Compound & Space group & Method & Result \\
\hline
C15H9BrClN2O3Re & P-1, triclinic & r2SCAN+rVV10 shifted to the HSE06 gap & refractive index at long wavelengths 1.99; electronic permittivity 3.95; refractive index at 589 nm 2.13; birefringence at long wavelengths 0.410; birefringence at 589 nm 0.579; onset of direct absorption at 1 per μm 2.67 eV \\
CeTl2Br2Cl4 & C2/m, monoclinic & r2SCAN+rVV10 shifted to the HSE06 gap & refractive index at long wavelengths 2.03; electronic permittivity 4.11; refractive index at 589 nm 2.14; birefringence at long wavelengths 0.047; birefringence at 589 nm 0.080; onset of direct absorption at 1 per μm 2.80 eV \\
Al2Ca3P4 & Pnnm, orthorhombic & r2SCAN shifted to the HSE06 gap & refractive index at long wavelengths 2.75; electronic permittivity 7.56; refractive index at 589 nm 3.08; birefringence at long wavelengths 0.061; birefringence at 589 nm 0.144; onset of direct absorption at 1 per μm 2.15 eV \\
NbNi2BO6 & Pnma, orthorhombic & r2SCAN+U shifted to the HSE06 gap & refractive index at long wavelengths 2.08; electronic permittivity 4.34; refractive index at 589 nm 2.14; birefringence at long wavelengths 0.133; birefringence at 589 nm 0.151; Abbe number 28 \\